Simulation summary

We ran rev-vdW-DF2 on Al(CH3)3/NiAl(110) (Al/Ni termination, acac precoverage 2.4 × 10¹⁴ cm⁻²) (1.64 nm² cell, acac: acetylacetonate) (remark: this method missed its lab check on clean surfaces; the clean surface's cell may differ in width) and found that its ΔΔE_ads vs. clean surface (positive = weaker binding) is 0.35 eV.
When the coincidence interface of Rh(111) with Ti(0001) (domain matching at 16:13 surface unit cells, 13.9° twist, Ti carrying strains of 1.6% and 1.6%) is calculated with RPBE (remark: the same calculation in r2SCAN missed its lab check; an idealized interface; its electronic or magnetic state is unsure), the work of adhesion (W_adh) is 4.70 J/m^2.
When the gas-phase reaction InCl3(OH2) → InCl3 + H2O is calculated with ωB97M-V//PBE0-D3(BJ) (remark: this method missed its lab check), the BDE at 298 K is 79.6 kJ mol⁻¹, the Gibbs energy change on reaction at 298 K and 1 bar is 43 kJ mol⁻¹, the Gibbs energy change on reaction at 500 K and 1 bar is 18 kJ mol⁻¹ and the Gibbs energy change on reaction at 700 K and 1 bar is -7 kJ mol⁻¹.
When Zr incorporated on the Al sublattice in zincblende aluminum phosphide in F-43m (defects of charge +1, ignoring scattering from mobile carriers) is calculated with HSE06 (partly with r2SCAN force constants) + T-matrix and Boltzmann transport (remark: the same calculation in r2SCAN missed its lab check on dopants that give free carriers; the defect's scattering is probably a little low; from a small supercell, whose images affect the defect strongly), the n_defect for a 10% reduction in κ_L at room temperature is 2.6e+18 cm^-3 and the n_defect for a 50% reduction in κ_L at room temperature is 5.9e+19 cm^-3.
When the O interstitial in aluminum nitride (AlN) (defect charge +1, spin moment 1 μ_B, 1×10²⁰ defects per cm³, phonon-electron scattering not included) is calculated with PBEsol (partly with r2SCAN force constants) + T-matrix and Boltzmann transport (remark: the same calculation in r2SCAN missed its lab check on dopants that give free carriers; the defect's scattering is probably a little low; leaves out scattering by the defect's spin or reorientation), the average inverse phonon lifetime due to defects at 2 THz is 0.58 ns⁻¹, the average inverse phonon lifetime due to defects at 3 THz is 4.2 ns⁻¹, the average inverse phonon lifetime due to defects at 4 THz is 29 ns⁻¹, the average inverse phonon lifetime due to defects at 6 THz is 160 ns⁻¹, the average inverse phonon lifetime due to defects at 8 THz is 120 ns⁻¹ and the average inverse phonon lifetime due to defects at 12 THz is 58 ns⁻¹.
When H_i migration in titanium monosilicide (TiSi) in Pnma is calculated with RPBE on rescaled r2SCAN geometries (remark: not checked against measurements), the migration energy for three-dimensional diffusion excluding zero-point energy is 0.79 eV and the ZPE-corrected 3D migration barrier (ZPE from r2SCAN) is 0.81 eV.
When Au incorporated on the Hf sublattice in monoclinic hafnium oxide in P21/c (spin state with total moment 0 μB for defect charge -1 and 1 μB for defect charge -2) is calculated with HSE06 (remark: the host also self-traps holes; such energies were too low in their lab check), the vertical emission energy for radiative hole capture at charge state -2 is 2.05 eV and the Franck-Condon photoionization energy for hole release from charge -1 is 4.78 eV.
We ran LDA on perovskite-structured LaAlO3 ((110) thin film, 0% in-plane biaxial strain, C2/c, pseudocubic setting with a ≤ b, single domain, clamped cell, 0 K) (remark: not checked against measurements; its symmetry isn't settled) and found that its ⟨ε_s⟩ is 25.4, its out-of-plane ε(0) is 26.6, its static dielectric constant along a is 25.5, its static dielectric constant along b is 25.5 and its c-axis static κ is 25.4.
When N on O's site with added F near the interface of amorphous SiO2 on amorphous InGaZnO4 (model 2) (1.5 Å into the amorphous InGaZnO4 from interface 1) is calculated with HSE06 (remark: one site in one model; includes a wider rearrangement of the stack; not checked against measurements), the energy required to remove the F atom to a free neutral atom at fixed defect charge +2 is 3.79 eV, the energy required to remove the F atom to a free neutral atom at fixed defect charge +1 is 3.01 eV, the energy required to remove the F atom to a free neutral atom at fixed defect charge 0 is 3.79 eV, the F binding energy with E_F at midgap of a-InGaZnO4 (free-atom reference, positive = bound) is 3.46 eV and the E_b(F) at E_F = E_C of a-InGaZnO4 (vs. free F atom, E_b > 0 means bound) is 3.79 eV.
We ran RPBE on rescaled r2SCAN geometries on a freestanding [100]-oriented nanowire, 1.01 nm in diameter, of tungsten (W) in Im-3m (16 atoms in one repeat length) (remark: not checked against measurements) and found that its per-atom excess energy E_exc vs. bulk (0 K) is 1.322 eV atom⁻¹ and its (E − E_bulk)/A at 0 K (A the nominal surface area) is 3.30 J/m^2.
When the gas-phase dissociation MoCl2(PMe3)2⁻ → MoCl(PMe3)2⁻ + Cl is calculated with ωB97M-V//ωB97X-D3(BJ) (remark: not checked against measurements; a ground state's spin is unsure), the 0 K dissociation energy is 4.88 eV.
When the C interstitial in alpha-quartz germanium dioxide in P3121 (chemical potentials referenced to the elemental phases) is calculated with HSE06 (remark: a lower state may be missing; not checked against measurements), the formation energy with the Fermi level at midgap is 3.34 eV, the favoured charge state with the Fermi energy at the middle of the band gap is 0.00 e, the formation energy at the VBM for charge state +2 is -2.37 eV and the formation energy at the VBM for charge state 0 is 3.34 eV.